Task: estimate the DFT-r2SCAN result for Au8Sn2Si (C2/m).
Answer: unscreened Drude plasma energy 6.01 eV, minimum principal-axis bare plasma energy ħω_p,min 5.31 eV, lowest plasmon frequency 11.57 eV, −ε′/ε″ (633 nm) 1.1, solar absorptance at zero transmittance 24 % and T_lum (film thickness 10 nm) 25 %

Q: What does DFT-r2SCAN give for YAuSe2 (Ama2, no. 40)?
A: The m_e* along a is 0.22 m_e, the electron effective mass along b is 0.26 m_e and the m_e*[001] is 6.8 m_e.

Q: What does DFT-r2SCAN give for LaPdGaN (P4/nmm, no. 129)?
A: The density of states at the Fermi level is 0.31 per eV per atom.

Task: estimate the DFT-r2SCAN result for BiRhTe (P2_1/c, no. 14).
Answer: E_form -0.41 eV per atom

Q: What does r2SCAN+U shifted to the HSE06 gap give for BiCoO(AsO4) (P-1, no. 2)?
A: The refractive index (589 nm, nearly ⊥ ab plane) is 2.07, the refractive index at 589 nm for light polarized at 38° to b is 2.10 and the refractive index at 589 nm for light polarized at 44° to a is 2.12.

Task: estimate the DFT-r2SCAN result for TiNb4B6 (Cmmm, no. 65).
Answer: reflectance at a wavelength of 450 nm 46 %, reflectance at a wavelength of 550 nm 48 %, reflectance at a wavelength of 633 nm 52 % and reflectance at a wavelength of 650 nm 53 %

Task: estimate the DFT-r2SCAN result for YZrCu4 (P4/mmm, no. 123).
Answer: C11 135 GPa, C12 93.1 GPa, C13 93.2 GPa, C33 165 GPa, C44 42.8 GPa and C66 84.0 GPa

Q: What does DFT-HSE06 give for RaLuSi4N7 (P6_3mc, no. 186)?
A: The computed smallest valence-to-conduction band separation at the same k-point is 4.49 eV, the computed E_g (with SOC) is 4.31 eV and the computed SOC-corrected minimum direct gap is 4.49 eV.

Task: estimate the r2SCAN+rVV10 result for Tl3Tm3PaS8 (R-3m, no. 166).
Answer: splitting between the top valence band and the next same-spin band 1.23 eV

Task: estimate the DFT-HSE06 result for La2PdZrS5 (Cmc2_1, no. 36).
Answer: computed band gap E_g 0.22 eV

Task: estimate the r2SCAN shifted to the HSE06 gap result for Ag2(NH3)(N5)2 (P21/c).
Answer: direct-transition absorption onset at α = 1 × 10⁴ cm⁻¹ 4.94 eV, computed onset–gap separation (E_onset − E_gap) 0.04 eV, direct-transition absorption onset at α = 10 × 10⁴ cm⁻¹ 5.45 eV, coefficient of direct absorption for 589 nm light 0.00 per μm and ideal solar cell efficiency for a 0.5 μm thick absorber with direct absorption only 0.0 %

Task: estimate the r2SCAN+U result for NaIn2UBr6 (R3, no. 146).
Answer: electric field gradient V_zz at Na 0.165 ×10²¹ V/m², asymmetry parameter η of the Na EFG tensor 0.00, magnitude of e²qQ/h at the Na site 0.415 MHz and highest NQR transition frequency for Na 0.207 MHz

Task: estimate the DFT-r2SCAN result for MoCo2Zn (P4/mmm, no. 123).
Answer: wavelength of the reflectance dip 500 nm and reflectivity at the dip wavelength 53 %

Task: estimate the DFT-r2SCAN result for RbOH (P21/m).
Answer: effective electron mass at 11° to the c direction 0.43 m_e, electron effective mass along b 0.45 m_e and effective electron mass at 11° to the a* axis 0.47 m_e

Task: estimate the r2SCAN+U result for CsV(SO4)2 (P-3, no. 147).
Answer: Curie point 2.1 K, MFA critical temperature T_c 4.4 K, Θ_CW 4.4 K and magnon energy bandwidth 1.7 meV

Task: estimate the r2SCAN+rVV10 result for BaInSe2 (P2_1/c, no. 14).
Answer: average volume per atom 33.5 Å^3/atom